Simulation summary

BaNb2Te4 (Pbcm) | DFT-HSE06 | calculated energy gap: 0.94 eV
CrTi2V2O8 (P1) | r2SCAN+U, with PBEsol+U's ε∞ | maximum phonon frequency ω_max at Γ (with NAC): 721 cm^-1
LaTa7O19 (lanthanum heptatantalate) (P1) | DFT-HSE06 | calculated smallest direct gap: 4.64 eV | crystallographic density Dx: 7.80 g/cc | formation energy ΔEcp relative to the most competing phases: 26 meV/atom
SrSbO3 (R-3) | HSEsol | calculated energy gap: 2.20 eV